Computed values

r2SCAN predicts that HfCu2Si2 in I4/mmm has a mass density of 8.57 g cm⁻³, a cohesive energy Ec of 5.09 eV per atom and a N(EF) of 0.209 per eV per atom.
r2SCAN gives TaW3B4 in Pmm2 a mass density of 15.26 g cm⁻³, an E_compound − E_competing phases of 11 meV per atom, a cohesive energy Ec of 7.58 eV per atom and a N(EF) of 0.31 per eV per atom.
r2SCAN predicts that BiTaOF6 in Pnma has a mass density of 6.76 g cm⁻³, an E_compound − E_competing phases of 28 meV per atom and a cohesive energy Ec of 5.07 eV per atom.
r²SCAN+rVV10 gives K2AgAs in Cmcm a mass density of 3.74 g cm⁻³, an E_compound − E_competing phases of -40 meV per atom and a cohesive energy Ec of 2.51 eV per atom.
optB86b-vdW gives Ta2NbS6 in P-31m a mass density of 6.23 g cm⁻³, an E_compound − E_competing phases of 22 meV per atom and a N(EF) of 0.54 per eV per atom.
In experiments on AgGaGeSe4 (tetragonal, I-42d), the density is 5.389 g/cm³ (calculated from X-ray cell). r2SCAN predicts that AgGaGeSe4 in I-4 has a mass density of 5.15 g cm⁻³, an E_compound − E_competing phases of -3 meV per atom and a cohesive energy Ec of 3.26 eV per atom.
LDA gives MgZrIr2 in Fm-3m a mass density of 13.25 g cm⁻³ and a N(EF) of 0.11 per eV per atom.
In experiments on GaAs (F-43m), the density is 5.32 g/cm³ (cubic, 298 K) and the cohesive energy is 3.17 eV per atom (enthalpy of atomisation). r2SCAN predicts that zinc blende GaAs has a mass density of 5.28 g cm⁻³, an E_compound − E_competing phases of -454 meV per atom and a cohesive energy Ec of 3.31 eV per atom.
r2SCAN gives Sc4B3C in R-3m a mass density of 3.38 g cm⁻³ and a cohesive energy Ec of 5.97 eV per atom.
r2SCAN gives Pd7Te4 in P-43m a mass density of 8.85 g cm⁻³, an E_compound − E_competing phases of 135 meV per atom, a cohesive energy Ec of 3.67 eV per atom and a N(EF) of 0.70 per eV per atom.
r2SCAN gives NaLiBeF4 in Pnma a mass density of 2.54 g cm⁻³, an E_compound − E_competing phases of -1 meV per atom and a cohesive energy Ec of 4.72 eV per atom.
r2SCAN predicts that Zr6Sb2Se in P-62m has a mass density of 7.41 g cm⁻³, an E_compound − E_competing phases of 59 meV per atom, a cohesive energy Ec of 5.43 eV per atom and a N(EF) of 1.04 per eV per atom.
r2SCAN predicts that CuScSeS in P3m1 has a mass density of 4.74 g cm⁻³, an E_compound − E_competing phases of 9 meV per atom and a cohesive energy Ec of 4.74 eV per atom.
r²SCAN+rVV10 predicts that LuNbN2 in P63/mmc has a mass density of 10.62 g cm⁻³, an E_compound − E_competing phases of -49 meV per atom and a cohesive energy Ec of 7.07 eV per atom.
r2SCAN predicts that Li2PdP in P63/mmc has a mass density of 4.39 g cm⁻³, an E_compound − E_competing phases of 10 meV per atom, a cohesive energy Ec of 3.38 eV per atom and a N(EF) of 0.39 per eV per atom.
r2SCAN predicts that ordered Mg0.5Cd0.5S in Pna21 has a mass density of 3.48 g cm⁻³, an E_compound − E_competing phases of 11 meV per atom and a cohesive energy Ec of 3.40 eV per atom.